compound, system, functional, remark, ⁶⁷Zn NQCC (C_Q) [MHz]
amorphous-phase InGaZnO4, "Zn atom (bonded to 5 O; to 4 O without the defect; 3.35 Å from the defect) at interstitial H (charge -1; as H on metal; nearest metals In at 1.9 Å, Ga at 2.0 Å, Zn at 2.6 Å, Ga at 3.1 Å and Zn at 3.4 Å)", HSE06 on r²SCAN geometries, such values missed their lab check; a learned potential made the glass; usually not the lowest form at this charge, -29.1